Computed values

PBE0-D3(BJ) predicts that gaseous [Zn(NMe2)2]2 has a shortest Zn-N distance (centre to ligand) of 1.822 Å, a longest Zn-N distance (centre to ligand) of 2.013 Å, an intrinsic atomic orbital charge on the central Zn of 1.38 e, a Bader charge on the central Zn of 1.11 e and a distance between the two central atoms of 2.793 Å.